r2SCAN gives Ag3In8Ga (space group P422) an average interband ε2 from 800 to 2500 nm of 81.9, a mean absorption cross section per unit volume of a small sphere in water at wavelengths from 700 to 1350 nm of 1.4 μm² per μm³ and a mean absorption cross section per unit volume of a small sphere in water at wavelengths from 400 to 700 nm of 6.2 μm² per μm³.